Simulation summary

fluorinated anatase TiO2 (101) surface bearing 5.2 terminal F/nm² and 5.2 bridging F/nm², after 3.4 O/nm² were each substituted by 2 F, 1.16 nm² cell | r2SCAN+rVV10 (remark: a rebuilt layer, which a real surface needn't reach; from a provisional projection) | ICOHP_avg of unbroken back bonds to F and O (pre-modification, surface Ti that bonds to 1 added F) -3.99 eV | avg. ICOHP of intact Ti–F/Ti–O back bonds, after modification, surface Ti with 1 added F -4.56 eV